DFT results

[PBE] CuCr2S4 (P2/m): formation energy per atom = -0.55 eV atom⁻¹
[HSE06] PrBi2O4I (P4/mmm), at 12 GPa: highest spin magnetic moment among all atomic sites = 1.905 μ_B